Computed values

GaRu3C [Pm-3m] was studied in optB86b-vdW, where its lowest zone-centre optic mode frequency (negative when imaginary) equals -72.93 cm-1.

Within PBE+D3(BJ), 1T-SnSSe ((0001) plane strained biaxially by +1.5%, remaining dimensions unchanged) is found to have a lowest zone-centre optic mode frequency (negative when imaginary) of 139.4 cm-1.

Cu5Pt3 [#187] was studied in EAM (force field), where its lowest zone-centre optic mode frequency (negative when imaginary) equals -46.16 cm-1.

cassiterite (tin dioxide) ((110) plane strained biaxially by +1.5%, remaining dimensions unchanged) was studied in GGA-PBEsol, where its lowest zone-centre optic mode frequency (negative when imaginary) equals 122.3 cm-1.

Within EAM (force field), gamma titanium aluminide is found to have a lowest zone-centre optic mode frequency (negative when imaginary) of 161.2 cm-1.

Within LDA, AuZnGa [#216] is found to have a lowest zone-centre optic mode frequency (negative when imaginary) of 151.0 cm-1.

Al3PAs2 [#156] was studied in r²SCAN, where its lowest zone-centre optic mode frequency (negative when imaginary) equals 73.21 cm-1, its average ε∞ equals 7.896, its mean long-wavelength refractive index equals 2.810 and its birefringence Δn (ne − no) equals 0.002.

PtInTl [F-43m] (on the lattice of PtInAl) was studied in GGA-PBEsol, where its lowest zone-centre optic mode frequency (negative when imaginary) equals 151.1 cm-1.

BiCuSeO [#129] (at 4 GPa) was studied in LDA, where its lowest zone-centre optic mode frequency (negative when imaginary) equals 65.92 cm-1.

AlSc4N5 [#166] was studied in PET-OMat-S (machine-learned potential), where its lowest zone-centre optic mode frequency (negative when imaginary) equals 119.3 cm-1.

Within vdW-DF-cx, HfW3C2 [#194] is found to have a lowest zone-centre optic mode frequency (negative when imaginary) of 10.23 cm-1.

Mg2GeSiO6 [R3] was studied in rigid-ion Morse (force field), where its lowest zone-centre optic mode frequency (negative when imaginary) equals 200.3 cm-1.

cubic BaSnO3 [Pm-3m] (+0.5% uniaxial strain along [111]) was studied in GGA-PBEsol, where its lowest zone-centre optic mode frequency (negative when imaginary) equals 121.1 cm-1.

trigonal tellurium (uniaxial strain ∥ [11-20]: +1.5%) was studied in MACE-MPA-0+D3(BJ) (machine-learned potential) (remark: doubtful: it relaxed to a cell whose proportions differ from the given one's by over 8%), where its lowest zone-centre optic mode frequency (negative when imaginary) equals 67.35 cm-1.

Within PET-OMat-S (machine-learned potential), InGaPAs [#160] (+1% biaxial strain parallel to (0001)) is found to have a lowest zone-centre optic mode frequency (negative when imaginary) of 53.32 cm-1.

Cs2PdCl4 (cesium tetrachloropalladate(II)) [#123] (cell parameters taken from Tl2PdCl4) was studied in MACE-MPA-0 (machine-learned potential), where its lowest zone-centre optic mode frequency (negative when imaginary) equals 64.82 cm-1.